Calculated properties

Formula  Case  Functional  Remark  net Ir deposition per ALD cycle at 200 °C [atoms/nm²]  net Ir deposition per ALD cycle at 300 °C [atoms/nm²]  net Ir deposition per ALD cycle at 400 °C [atoms/nm²]
thermal ALD of Ir on Ir(100) from Ir(C2H4)2(acac), then B2H6  doses: 10 Pa for 2 s then 100 Pa for 10 s, with 5 s purges, acac: acetylacetonate  a mean-field microkinetic model on r²SCAN+rVV10//rev-vdW-DF2 (worse than guessing on published processes)  this model missed its lab check; the precursor already loosens a ligand as it lands; the model has no sink for the precursor's carbon, so any that stays limits growth; saturation is unsure, as dense layers rebuild the surface; no growth of Ir, with solid B favoured; that may be false, as this functional puts deposition too far uphill  0.00  0.00  0.00